MnNi2Pt3 in Cmmm / DFT-r2SCAN / mean Bader basin volume (Mn) 9.8 Å³ / mean Bader basin volume (Ni) 10.2 Å³ / mean Bader basin volume (Pt) 17.3 Å³
In2(BF4)F in Cm / r2SCAN+rVV10 / electron mass within layers 0.099 m_e / electron density of states mass 1.1 m_e / effective density of conduction states at 300 K 3e+19 per cm³ / distance to the next conduction band 0.91 eV / hole mass 0.21 m_e / hole mass within layers 0.14 m_e
K2MnCl6 in Fm-3m / r2SCAN+U / elastic constant (C11) 26.5 GPa / elastic constant (C12) 12.7 GPa / elastic constant (C44) 11.7 GPa
Ti2MnCo in Fm-3m / DFT-r2SCAN / interband ε2 (0.5 eV) 60 / interband ε2 (0.75 eV) 50 / interband ε2 (1 eV) 35 / interband ε2 (1.25 eV) 26 / interband ε2 (1.5 eV) 25 / interband ε2 (2 eV) 30
BaMgAl in C2/m / DFT-r2SCAN / plasma frequency 2.68 eV / rms Fermi velocity 3.81 ×10⁵ m/s / resistivity times mean free path 28.4 ×10⁻¹⁶ Ω m² / lowest plasma frequency 1.91 eV / highest plasma frequency 3.16 eV / resistivity times mean free path along best axis 20.7 ×10⁻¹⁶ Ω m²
CaB2S4 in R-3 / DFT-r2SCAN / field gradient Vzz (B) 2.53 ×10²¹ V/m² / field gradient's asymmetry (B) 0.22 / quadrupole coupling size (B) 2.48 MHz / highest NQR line (B) 1.25 MHz
FrAmO2 in P63/mmc / DFT-r2SCAN / magnetisation 0.85 T / spin polarisation at Fermi level 100 %
MnInCr2O6 in P1 / r2SCAN+U / mean spins with what they induce (Mn) 4 μB
RbCaPuBr6 in P-31c / r2SCAN+rVV10 / site moments (Pu) 4.80 μB
EuCuSn2 in Cmcm / DFT-r2SCAN / states at the Fermi level 0.46 per eV per atom
Cs2NaCoH6 in P-3m1 / r2SCAN shifted to the HSE06 gap / onset of direct absorption at 1 per μm 4.44 eV / calculated onset above band gap 0.23 eV / onset of direct absorption at 10 per μm 5.96 eV / direct absorption at 589 nm 0.00 per μm / efficiency of an ideal solar cell 0.5 μm thick by direct absorption 0.0 %
KO4H4F in Pbca / r2SCAN shifted to the HSE06 gap / onset of direct absorption at 1 per μm 7.10 eV / calculated onset above band gap 0.13 eV / onset of direct absorption at 10 per μm 8.39 eV / direct absorption at 589 nm 0.00 per μm / efficiency of an ideal solar cell 0.5 μm thick by direct absorption 0.0 %
SrFeZnGa2 in P4/mmm / DFT-r2SCAN / states at the Fermi level 0.12 per eV per atom
FrHCl2 in Immm / r2SCAN+rVV10 / calculated least direct gap 5.64 eV / calculated band gap with spin-orbit coupling 5.62 eV / calculated least direct gap with spin-orbit coupling 5.62 eV
V6MnFe in I4/mmm / DFT-r2SCAN / bulk modulus 123 GPa
NaBa4P3O in I4/mcm / r2SCAN+SOC / valence spin splitting 0.00 meV / valence spin splitting coefficient α 0.00 eV Å / conduction spin splitting 0.00 meV / conduction spin splitting coefficient α 0.00 eV Å
K2PoBr6 in P21/c / r2SCAN+rVV10 / field gradient Vzz (K) -0.49 ×10²¹ V/m² / field gradient's asymmetry (K) 0.44 / quadrupole coupling size (K) 0.707 MHz / highest NQR line (K) 0.365 MHz / field gradient Vzz (Po) -3.64 ×10²¹ V/m² / field gradient's asymmetry (Po) 0.54
Sr2Pt4AgIn3 in P-4m2 / DFT-r2SCAN / formation energy -0.7 eV/atom
Mg17Ga12 in I-43m / DFT-r2SCAN / interband ε2 (0.5 eV) 201 / interband ε2 (0.75 eV) 135 / interband ε2 (1 eV) 95 / interband ε2 (1.25 eV) 64 / interband ε2 (1.5 eV) 55 / interband ε2 (2 eV) 29
SrAgBi in P63/mmc / r2SCAN+rVV10 / mean Bader charge (Sr) 1.42 e / mean Bader charge (Ag) -0.41 e / mean Bader charge (Bi) -1.02 e
K2CaGeCl6 in R3 / r2SCAN+rVV10 / formation energy -2.0 eV/atom
Sn3GeSe4 in Pm / r2SCAN+rVV10 / bulk modulus 30 GPa
Pt2As in C2/m / DFT-r2SCAN / field gradient Vzz (As) 5.81 ×10²¹ V/m² / field gradient's asymmetry (As) 0.82 / quadrupole coupling size (As) 43.7 MHz / highest NQR line (As) 24.2 MHz
Dy3Au3Sb4 in I-43d / DFT-r2SCAN (remark: 4f levels left out) / energy above hull 0.0 meV/atom / density 10.79 g/cm³ / formation energy with spin-orbit coupling -0.935 eV/atom